## MoNi3Cu2Pd2 [Pmm2, no. 25], 1 + 1 superlattice
BLYP results
remark: doubtful: it includes the strain energy of another functional's geometry
formation energy: 0.14 eV/atom

## HgGeBiSb [I212121, no. 24], 1 + 1 superlattice
SevenNet-l3i5 (machine-learned potential) results
bulk modulus: 38 GPa